According to r²SCAN, the V_Zr–C complex in ZrB2 (P6/mmm) (C coordinated to 3 B, host B in off-lattice positions) has a shortest C-B interatomic distance of 1.72 angstrom, a distance from C to the nearest ideal B lattice site (vacant) of 0.01 angstrom and a distance from C to the nearest Zr vacancy of 2.5 angstrom.